{"compound": "BaMg2Bi2", "space_group": "P-3m1", "system": "-1.5% biaxial strain in the (0001) plane", "method": "PET-OMAD-S+D3(BJ) (machine-learned potential)", "energy relative to the unstrained cell [meV/atom]": 3.149, "mean in-plane stress, positive in tension [GPa]": -1.039}
{"compound": "CdHgSe2", "space_group": "P-4m2", "system": "-1% biaxial strain in the (001) plane", "method": "Stillinger-Weber (force field)", "energy relative to the unstrained cell [meV/atom]": 1.379, "mean in-plane stress, positive in tension [GPa]": -0.795}
{"compound": "trigonal SnO2", "space_group": "P3_121", "system": "+0.5% biaxial strain in the (10-10) plane", "method": "PBE", "energy relative to the unstrained cell [meV/atom]": 0.069, "mean in-plane stress, positive in tension [GPa]": 0.155}
{"compound": "Hg2SeTe", "space_group": "P3m1", "system": "-2.4% uniaxial strain along [11-20]", "method": "PET-OMAD-S (machine-learned potential)", "energy relative to the unstrained cell [meV/atom]": 1.937, "uniaxial stress, positive in tension [GPa]": -0.836}
{"compound": "rhombohedral ordered HgS0.2Se0.8", "space_group": "R3m", "system": "-1% uniaxial strain along [0001]", "method": "r2SCAN", "energy relative to the unstrained cell [meV/atom]": 0.537, "uniaxial stress, positive in tension [GPa]": -0.571}
{"compound": "MgAg4Cd2Sn", "space_group": "R-3m", "system": "-1% uniaxial strain along [0001]", "method": "MACE-MPA-0 (machine-learned potential)", "energy relative to the unstrained cell [meV/atom]": 0.414, "uniaxial stress, positive in tension [GPa]": -0.679}
{"compound": "hexagonal Y5Pb3", "space_group": "P6_3/mcm", "system": "+1% biaxial strain in the (10-10) plane", "method": "PET-OMAD-S (machine-learned potential)", "energy relative to the unstrained cell [meV/atom]": 1.945, "mean in-plane stress, positive in tension [GPa]": 1.081}
{"compound": "alpha-GeTe", "system": "+1% uniaxial strain along [11-20]", "method": "SCAN", "energy relative to the unstrained cell [meV/atom]": 0.720, "uniaxial stress, positive in tension [GPa]": 0.769}
{"compound": "triclinic ordered Sn0.625Si0.375", "space_group": "P1", "system": "-2.4% biaxial strain in the (001) plane, other dimensions held", "method": "SevenNet-0 (machine-learned potential)", "energy relative to the unstrained cell [meV/atom]": 10.70, "mean in-plane stress, positive in tension [GPa]": -2.732}
{"compound": "cubic GaHg", "space_group": "P2_13", "system": "+1% uniaxial strain along [001]", "method": "PBE", "remark": "doubtful", "energy relative to the unstrained cell [meV/atom]": -0.133}
{"compound": "Heusler TiFe2Sn", "space_group": "Fm-3m", "system": "-2.4% biaxial strain in the (001) plane, other dimensions held", "method": "r2SCAN", "energy relative to the unstrained cell [meV/atom]": 26.28, "mean in-plane stress, positive in tension [GPa]": -13.33}
{"compound": "InAl4As4Sb", "space_group": "Imm2", "system": "-1.2% uniaxial strain along [100]", "method": "MACE-MPA-0 (machine-learned potential)", "energy relative to the unstrained cell [meV/atom]": 0.900, "uniaxial stress, positive in tension [GPa]": -0.941}